Computed values

Calculations on Ga3AlAs4 (Cm, #8) (+1% biaxial strain in the (001) plane, other dimensions held) with GGA-PBEsol yield an energy relative to the unstrained structure of 2.316 meV/atom and a mean in-plane stress σ∥ (positive = tensile) of 1.599 GPa.
Calculations on anti-CdCl2-type Cs2O (R-3m) (+2.4% biaxial strain in the (0001) plane, other dimensions held) with PET-MAD-S 1.6 (machine-learned potential) (remark: doubtful: it relaxed to a cell whose proportions differ from the given one's by over 8%) yield an energy relative to the unstrained structure of 3.948 meV/atom and a mean in-plane stress σ∥ (positive = tensile) of 0.760 GPa.
Calculations on Mn2HgCd (Fm-3m, #225) (+1.2% uniaxial strain along [111]) with PET-OMat-S (machine-learned potential) yield an energy relative to the unstrained structure of 1.011 meV/atom and an applied uniaxial stress (σ > 0 for tension) of 1.468 GPa.
With PET-OMat-S (machine-learned potential), we obtain for Fe2Co3Ni3 (P-4m2) (+3% shear strain between [110] and [001]) an energy relative to the unstrained structure of 4.272 meV/atom and a shear stress τ of 4.149 GPa.
With MACE-MPA-0 (machine-learned potential), we obtain for Li2Ag3 (I4/mmm, #139) (+0.8% biaxial strain in the (001) plane) an energy relative to the unstrained structure of 0.202 meV/atom and a mean in-plane stress σ∥ (positive = tensile) of 0.249 GPa.
With EAM (force field), we obtain for Fe6PtNi (P4/mmm, #123) (+1.5% uniaxial strain along [110], other dimensions held) (remark: doubtful: it relaxed to a cell whose proportions differ from the given one's by over 8%) an energy relative to the unstrained structure of 2.026 meV/atom and an applied uniaxial stress (σ > 0 for tension) of 3.716 GPa.
Calculations on Ta3TiC4 (Pmmm) (+3% uniaxial strain along [010]) with GGA-PBE yield an energy relative to the unstrained structure of 18.53 meV/atom and an applied uniaxial stress (σ > 0 for tension) of 17.40 GPa.
With MACE-MPA-0 (machine-learned potential), we obtain for Cr6RuIrN2 (P4/mmm, #123) (+3% biaxial strain in the (001) plane, other dimensions held) an energy relative to the unstrained structure of 28.11 meV/atom and a mean in-plane stress σ∥ (positive = tensile) of 11.85 GPa.